Computed values

Y incorporated on the Si sublattice (Y_Si) in beta-Si3N4 (P63/m) (charge 0, spin 1/2, about Cs symmetry, nucleus: N with 3 Si at 1.75 to 1.78 Å, 2.84 Å from the atom with the most spin, mean of 2 alike) was studied in DFT-HSE06, where its isotropic part of the nitrogen-14 hyperfine tensor equals 7.42 MHz, its dipolar hyperfine coupling T of ¹⁴N (A∥ = A_iso + 2T) equals 5.35 MHz, its e²Qq/h (¹⁴N) equals -1.29 MHz, its η equals 0.06, its Voronoi spin population of the atom equals 0.094 electrons and its l = 0 projected spin population in the atom's PAW sphere equals 0.004 electrons.